First-principles data

Compound	Symmetry	Method	Result
tetragonal Pd₂Pt₂SeS₃	P-4m2	r2SCAN	K_0 119 GPa
monoclinic Zn₂TeO₅	C2/c	r2SCAN	r2SCAN E_g w/o SOC 1.88 eV
LaCe3Pm2N6	C2/m	r2SCAN	shortest Ce–N distance 2.48 angstrom; shortest Pm–N distance 2.57 angstrom; shortest La–N distance 2.63 angstrom
orthorhombic Y₃Mg₂Au₃Zn	Amm2	r2SCAN	Zn NQCC (absolute value) 1.56 MHz; highest ν_NQR(Zn) 0.468 MHz